DFT results

Compound & Method & d_min(C–Co), adsorbate C to surface Co [Å] & Maximum C-C bond length within the adsorbate [Å] & C-H bond length of the adsorbed species [Å] \\
\hline
cyclo-CH₂CH₂CH₂CH₂CH adsorbed on Co(0001) & rev-vdW-DF2 & 2.13 & 1.55 & 1.16 \\